The (100) facet of B2 GdCd was studied in r²SCAN, where its surface energy γ equals 1.1 J m-2. The (2-10) surface of Na7Sr8Mn8TlH48 [Imm2] was studied in r²SCAN (remark: perhaps lowered by a distortion), where its surface energy γ equals 0.4 J m-2. Within r²SCAN, the (101) facet of Ni3RuGe4 [Pm] (spin-unpolarized) is found to have a surface energy γ of 1.6 J m-2. Within r²SCAN, the (11-21) facet of LaNi2Al3 [P6/mmm] (spin-unpolarized) is found to have a surface energy γ of 1.5 J m-2. The (42-1) facet of monoclinic Gd2MoO6 was studied in r²SCAN, where its surface energy γ equals 0.8 J m-2. The (01-12) facet of Lu15Bi16ZrO48 [R3] was studied in r²SCAN, where its surface energy γ equals 0.6 J m-2. Within r²SCAN, the (110) facet of TlPd3O4 [Fm-3m] is found to have a surface energy γ of 1.3 J m-2. Within r²SCAN, the (0001) facet of Ni3In2Se2 [R-3m] (spin-unpolarized) is found to have a surface energy γ of 0.5 J m-2.